DFT results

amorphous indium gallium zinc oxide with an atomic ratio of In:Ga:Zn = 4:1:1, In atom (neighbours O at 2.09, 2.13, 2.15, 2.20 and 2.26 Å; nearest metal Zn at 3.15 Å; 2.28 Å from the defect) at an O vacancy with one H 2.9 Å away (charge 0; as H on metal; the missing O was bonded to 3 In and 1 Zn; the metals nearest to the vacant site are In at 2.1 Å, In at 2.2 Å, Zn at 2.3 Å, In at 2.3 Å and In at 3.6 Å)
functional: r²SCAN
remark: a learned potential made the glass; it may ionize in a larger cell; this form is never the stable one in HSE06
net s spin on the atom (in its PAW sphere): 0.007 electrons
net p spin on the atom (in its PAW sphere): 0.001 electrons
net d spin on the atom (in its PAW sphere): 0.002 electrons

dangling bond on a Si atom bound to one other Si and two O atoms in the vicinity of the SiO2 interface on (110) Si0.75Ge0.25 pseudomorphic to Si, 1.4 Å into the amorphous SiO2 from interface 1, total charge 0, reaction: Si• + H2 → Si-H + H
functional: HISS
remark: one path at one site in one model; the same calculation in HSE06 missed its lab check
reaction energy from separated reactants to separated products: 0.64 eV